DFT results

formula; symmetry; system; method; remark; result
pyridine adsorbed on Si(100)-(2×1), with one OH and one H on each dimer, and every OH on the same side of the row; -; coverage 0.85 per nm², intact; ωB97M-V//r2SCAN+rVV10; not checked against measurements; ΔE_ads (negative means binding) -0.68 eV
4H-SiC(0001) with each outermost Si capped by one OH; -; Hf atom (bonded to 4 I, and to 3 O of the surface) of intact adsorbed HfI4, coverage 1.02 per nm²; r2SCAN ΔSCF on r2SCAN+rVV10 geometries; "not checked against measurements; an idealized termination; less sure for a transition metal in a compound"; "Hf 4f7/2 CLS relative to Hf coordinated to 4 I in an isolated HfI4 molecule -1.61 eV; initial-state contribution to the Hf 4f7/2 core-level shift relative to Hf bonded to 4 I in gas-phase HfI4 -0.63 eV; Hf 4f7/2 final-state shift (screening part only) vs. Hf bonded to 4 I in HfI4(g) -0.98 eV"
polar Pca2₁ phase of Hf0.5Zr0.5O2 with 6.25 cat.% Sr and compensating vacancies on 3.12% of O sites; -; (001) film at 0% biaxial strain, one quasi-random Hf15Zr15Sr2O62 cell; HSE06 on r2SCAN+rVV10 geometries; not checked against measurements; calculated band-gap energy (counting any defect levels) 5.12 eV
(101) face of alpha-cristobalite SiO2 carrying 4.9 hydroxyls per square nanometre as single silanols; -; "Si atom (in Cl3H2HfO3Si; bonded to 3 O, and to O of the surface) of the adsorbed product of the step Si-O-H* + HfCl4 → Si-O-HfCl3* + HCl (earlier: SiCl4 binds at O-H and loses Cl as HCl, then H2O replaces the grafted group's Cl with OH, releasing HCl (three times)), coverage 0.61 per nm²"; PBEsol ΔSCF on r2SCAN+rVV10 geometries; "not checked against measurements; the product may have lower forms"; Si 2p3/2 CLS relative to Si coordinated to 4 Cl in an isolated SiCl4 molecule -1.94 eV
reaction Mo(N(CH3)2)4(g) + 8/3 AlH3(N(CH3)3)(g) → Mo(s) + 8/3 AlH2(N(CH3)2)(g) + 8/3 N(CH3)3(g) + HN(CH3)2(g) + 1/2 H2(g) + 1/6 N2(g) + 2/3 CH4(g); -; -; optB88-vdW//rev-vdW-DF2; this method missed its lab check, putting depositions too far uphill; "ΔEel for the reaction -0.35 eV; reaction free energy ΔG(T = 200 °C, pi = 1 bar for each gas) -3.26 eV; reaction free energy ΔG(T = 300 °C, pi = 1 bar for each gas) -3.84 eV; reaction free energy ΔG(T = 400 °C, pi = 1 bar for each gas) -4.42 eV"
β-N4Si3; P6_3/m; nitrogen-on-silicon antisite, charge -1, C1 symmetry, local vibrational mode: the 2nd highest of 2 found about its light atoms, mostly of atoms other than the defect's N, in a phonon gap; DFT-r2SCAN; "its lab check passed, but had no case like this; the defect has a further local mode, which wasn't calculated"; "harmonic frequency ω 801 cm^-1; localised-mode wavenumber in the harmonic approximation for ¹⁵N rather than ¹⁴N on the defect's N site 799 cm^-1; ω_harm (¹⁴N → ¹⁵N at an N 1.37 Å from the defect N) 789 cm^-1"
dual cation-doped m-Hf0.5Zr0.5O2 (P21/c) with Al on 6.25% and Ge on 3.12% of cation sites and charge-compensating vacancies on 1.56% of O sites; -; stress-free, one quasi-random Zr15Hf14Al2GeO63 cell; r2SCAN+rVV10; -; "mass density 7.578 g/cc; effective polar phonon frequency 344 cm^-1"
Mg/Sb co-substituted anatase TiO2 with 1 Mg and 2 Sb on the Ti sublattice per 8 f.u.; -; lowest arrangement found, stress-free, space group P2, the ideal anatase cell's axes a ≤ b; PBEsol on r2SCAN+rVV10 geometries; not checked against measurements; "avg. Ti Born effective charge (BEC, aa component) 5.64 e; average Born dynamical charge of Ti along b 5.64 e; mean Ti Born charge Z* parallel to the c axis 5.11 e; avg. Sb Born effective charge (BEC, aa component) 5.75 e; average Born dynamical charge of Sb along b 5.75 e; mean Sb Born charge Z* parallel to the c axis 4.88 e"
polar o-phase (Pca21) HfO2 (001) film with 6 layers of metal ions and vacuum on both sides; -; polar axis c, with 1 H2O taken up on each face per 26 Å² cell, faces named by its polarization as cut; r2SCAN+rVV10; not checked against measurements; relative energy of the parent bulk polymorph, referenced to bulk monoclinic P21/c 44.8 meV per cation
fluorine–iridium neutral-atom pair in isolation; -; lowest electronic state found; scalar-relativistic r2SCAN; -; "energy of the next electron configuration found above the lowest at 0.3 Å separation 0.52 eV; energy of the next electron configuration found above the lowest at 0.35 Å separation 0.16 eV; energy of the next electron configuration found above the lowest at 0.4 Å separation 0.17 eV; energy of the next electron configuration found above the lowest at 0.45 Å separation 0.10 eV; energy of the next electron configuration found above the lowest at 0.5 Å separation 0.24 eV; energy of the next electron configuration found above the lowest at 0.8 Å separation 0.91 eV"
gaseous Cu(PMe3); -; name: (trimethylphosphine)copper; ωB97M-V without VV10//ωB97X-D3(BJ); -; permanent electric dipole moment 5.77 D
gaseous ReO2(OMe)⁺; -; doublet, cation of: methoxodioxorhenium; ωB97X-D3(BJ); -; "shortest centre–ligand Re–O bond distance 1.662 angstrom; maximum Re–O distance (central atom to ligand) 1.773 angstrom; minimum bond angle θ(O–Re–O) 111 degrees; largest angle subtended at Re by two O atoms 118 degrees"
amorphous InGaZnO4 with a low mass density of 4.75 g cm⁻³; -; "In atom (bonded to 5 O; 2.56 Å from the defect) at interstitial H (charge +1; as a hydroxyl; nearest metals In at 2.6 Å, In at 2.6 Å, In at 3.0 Å, Ga at 3.0 Å and Zn at 3.3 Å)"; LAK on r2SCAN geometries; "such values missed their lab check, which had only other elements; a learned potential made the glass; the sign means little, as η is near 1"; ¹¹⁵In quadrupole coupling C_Q (eQV_zz/h) 229 MHz
the gas-phase dissociation HfF2(OH)⁺ → HfF2⁺ + OH; -; -; ωB97M-V//ωB97X-D3(BJ); not checked against measurements; ΔE_diss(0 K) 5.80 eV
CF4 adsorbed on Ir(111); -; -; RPBE//rev-vdW-DF2; the same calculation in rev-vdW-DF2 missed its lab check; "binding energy to the surface (negative if bound) 0.09 eV; energy of formation from HF(g), CH4(g) and H2(g) 3.06 eV"
amorphous In-Ga-O with In:Ga = 1:5; -; O atom (bonded to 2 In and 1 Ga at 1.81 to 2.14 Å), defect-free, quenched sample 2; HSE06 on r2SCAN geometries; "such values missed their lab check; a learned potential made the glass"; C_Q(¹⁷O) 5.33 MHz
HfZrO4; Pc; interstitial Ge, an ordered alloy, in the lowest form on its migration path; DFT-r2SCAN; "a rival form or path lies close; not checked against measurements"; "defect relaxation volume in charge state +4 at EF = E_VBM 22.5 Å3; relaxation volume (charge state +4, electron reservoir at the CBM) 30.8 Å3"
wurtzite GaN; P6_3mc; iron dopant on a gallium site, charge +1, 4 unpaired electrons, no free-carrier scattering, averaged over directions; PBEsol (partly with r2SCAN force constants) + T-matrix and Boltzmann transport; "the same calculation in r2SCAN missed its lab check on dopants that give free carriers; the defect's scattering is probably a little low; leaves out scattering by the defect's spin or reorientation; from a small supercell, whose images affect the defect strongly; sensitive to a small gap between the defect's levels"; "defect density threshold for 10% suppression of κph at T = 300 K 8.3e+18 per cm³; defect density threshold for 50% suppression of κph at T = 300 K 9.7e+19 per cm³"
rutile TiO2; P42/mnm; Al on Ti's site, charge 0, spin 1/2, about C1 symmetry, nucleus: Al with 6 O at 1.87 to 1.95 Å, part of the defect, 1.95 Å from the atom with the most spin; PBEsol on HSE06 geometries; the isotropic part lacks core polarization; "isotropic component of the aluminum-27 hyperfine interaction -15.8 MHz; axial hyperfine coupling constant b of ²⁷Al with A∥ = a + 2b 0.66 MHz"
interstitial fluorine in amorphous indium gallium zinc oxide (In:Ga:Zn = 10:1:1); -; Fermi level at the conduction band minimum, against ½F2; HISS; "a learned potential made the glass; not checked against measurements"; site-to-site standard deviation of the formation energy in charge state -1 0.36 eV
gaseous Fe(CO)4(OH2)⁺; -; doublet, cation of: aquatetracarbonyliron; ωB97X-D3(BJ); -; largest ∠C–Fe–O 156 degrees
surface reaction Mo(NH3)(CO)2(ads) → Mo(CO)2(ads) + NH3(ads) on Mo/N-terminated β-Mo2N(001); -; -; optB88-vdW//rev-vdW-DF2; "the same calculation in rev-vdW-DF2 missed its lab check; the surface itself rearranges"; transition-state energy relative to the adsorbed reactant 1.29 eV
bare Ru(0001) surface; -; reaction SiMe2(nBu)(NMe2) → SiMe2(nBu)* + NMe2* (SiMe2(nBu)(NMe2) = butyl(dimethylamino)dimethylsilane), 1.01 nm² cell; optB88-vdW//r2SCAN+rVV10; not checked against measurements; reaction energy from the separated reactants to the adsorbed products, with the surface annealed -1.97 eV
formation of LiBr⁻ and neutral LiBr by DEA to gaseous [LiBr]2; -; -; CCSD(T)//ωB97X-D3(BJ); not checked against measurements; reaction threshold energy from thermochemistry at 0 K 1.40 eV
ferroelectric LiO3Ta; R3c; molybdenum dopant on a tantalum site, in the growth that favours it most, with chemical potentials relative to the elements of -1.93 eV for Mo and -5.36 eV for Ta; r2SCAN with HSE06 band edges; not checked against measurements; "formation energy (charge +1, Fermi level at VBM) -2.83 eV; formation energy (charge 0, Fermi level at VBM) 0.76 eV; formation energy (charge -1, Fermi level at VBM) 4.59 eV; formation energy (charge -2, Fermi level at VBM) 8.72 eV; ΔHf (EF = E_VBM + Eg/2) -0.11 eV"
HF on hydroxylated rutile SnO2(110) (4.7 terminal OH, 4.7 bridging OH per nm²); -; coverage 0.78 per nm², intact; r2SCAN+rVV10; partly dissociated, with a bond stretched by over 18%; "length of the shortest adsorbate-to-surface H-O bond 1.25 angstrom; d_min(H···O) for F-H···O hydrogen bonds donated by the adsorbate 1.25 angstrom; largest adsorption-induced change in F-H bond length 0.167 angstrom"
aqueous-phase complexation reaction MoO2(OH)2(H2O) + C6H8O7 ⇌ MoO2(C6H7O7)(OH) + 2 H2O; -; ligand, in any protonation state: citrate; PBE0-D3(BJ)/SMD//B3LYP-D4 with no outer waters; not checked against measurements, and ωB97M-V/SMD's mean absolute error on binding constants is 8.1 log units; base-10 logarithm of the equilibrium constant at 25 °C 4.4
polar o-phase (Pca21) ZrO2 (101) film with 8 layers of metal ions and vacuum on both sides; -; polar axis c, with 1 × (O replaced by NH) on each face per 37 Å² cell; r2SCAN+rVV10; "not checked against measurements; it may have no barrier to the lower form; only metastable"; "cation Bader charge averaged over cation layer 7 (layer 1 at the positive polar face) 2.67 e; cation Bader charge averaged over cation layer 8 (layer 1 at the positive polar face) 2.56 e"
polar orthorhombic (Pca21) Hf0.5Zr0.5O2 with Ce on 3.12% of the cation sites; -; stress-free, one quasi-random Zr16Hf15CeO64 cell, single domain, axis 1 the long one and 3 along the polarization as counted from fluorite; r2SCAN+rVV10; not checked against measurements; "piezoelectric stress coefficient e33 -1.59 C/m2; piezoelectric stress coefficient e31 -1.61 C/m2; piezoelectric stress coefficient e32 -1.68 C/m2; piezoelectric stress coefficient e15 -0.23 C/m2; piezoelectric stress coefficient e24 0.68 C/m2"
interstitial H in non-crystalline Ga2O3; -; 180-atom sample no. 5; DFT-HSE06; "a learned potential made the glass; not checked against measurements; the RPA puts such levels lower in energy"; "conduction band minimum minus the (+1/-1) transition level from the lowest formation energy over sites in each charge state (only the hydride included for -1) -0.09 eV; depth of the thermodynamic transition level ε(+1/-1) below the CBM, using the most stable site for each charge 0.20 eV"
fluorinated wurtzite ZnO(10-10), with 11.9 F per nm²; -; ligand transfer F* + Si(CH3)3(NMe2) → NMe2* + SiF(CH3)3, which hands NMe2 to a top Zn atom (originally bonded to 4 F and 1 O), 1.34 nm² cell; r2SCAN+rVV10; the surface is metastable, as it has a lower form; "nitrogen-zinc distance in the transition-state geometry, for the bond that forms 1.93 angstrom; silicon-fluorine distance in the transition-state geometry, for the bond that forms 1.75 angstrom; silicon-nitrogen distance in the transition-state geometry, for the bond that breaks 2.26 angstrom; F–Zn distance at the saddle point, shorter of two bonds broken by the reaction 1.99 angstrom; F-Zn distance at the transition state, a bond that the reaction breaks, longer of two 2.61 angstrom; lower bound on the imaginary frequency of the transition state 39 cm^-1"
the gas-phase dissociative ionization e⁻ + SnH2(C2H4) → SnH(C2H4) + H⁺ + 2 e⁻; -; -; PBE0-D3(BJ)//ωB97X-D3(BJ); not checked against measurements; reaction threshold energy from thermochemistry at 0 K 16.10 eV